Calculated properties

When ordered Si₀.₁₂₅Ge₀.₈₇₅ (Pmm2) (+0.75% shear strain between [100] and [010]) is calculated with PBE, the energy difference ΔE with respect to the unstrained lattice is 0.084 meV/atom and the shear component of the stress tensor is 0.236 GPa. When ordered In₀.₄Ga₀.₂Al₀.₄Sb (R3m) (+1% uniaxial strain along [1-100], other dimensions held) is calculated with PBE, the energy difference ΔE with respect to the unstrained lattice is 0.707 meV/atom and the σ_uniaxial (tensile > 0) is 0.737 GPa. When ordered Sn₀.₅Ge₀.₂₅Si₀.₂₅O₂ (Cmmm) (-3% uniaxial strain along [010]) is calculated with MACE-MPA-0+D3(BJ) (machine-learned potential), the energy difference ΔE with respect to the unstrained lattice is 13.39 meV/atom and the σ_uniaxial (tensile > 0) is -14.34 GPa. When Sn₂FeNaO₆ (C2/c) (-1.6% biaxial strain in the (001) plane) is calculated with MACE-MPA-0 (machine-learned potential) (remark: not the ground state), the energy difference ΔE with respect to the unstrained lattice is 2.116 meV/atom and the mean biaxial stress (tension positive) is -1.466 GPa.